First-principles data

- Mg2ZrAg (space group I4/mmm): PET-OMat-S (machine-learned potential) bulk elastic modulus 68 GPa
- TiCl2 (space group Fmm2), +1% biaxial strain in the (010) plane, other dimensions held: HSE06+D3 calculated bandgap 1.33 eV